Simulation summary

formula	symmetry	functional	formation energy per atom [eV atom⁻¹]
AcIrInSn2	P4/nmm	r2SCAN	-0.62